| Compound | Case | Theory | Remark | Result |
|---|---|---|---|---|
| 5-layer stack of MoS2 in AbA CaC BcB CaC AcA stacking | stacking listed bottom to top, anions in uppercase | LDA | not checked against measurements | lattice constant (fixed at the monolayer value) 3.120 angstrom; potential step (top vacuum minus bottom vacuum) 83.6 mV; P_2D (out of plane, positive upward) 0.740 pC/m |
| 5-layer stack of BN in Ab Bc Ca Bc Cb stacking | stacking listed bottom to top, anions in uppercase | r²SCAN+rVV10 | - | lattice constant (fixed at the monolayer value) 2.498 angstrom |
| 5-layer stack of H-MoTe2 in AbA CaC AbA CaC AbA stacking | stacking listed bottom to top, anions in uppercase | r²SCAN+rVV10 | - | lattice constant (fixed at the monolayer value) 3.536 angstrom |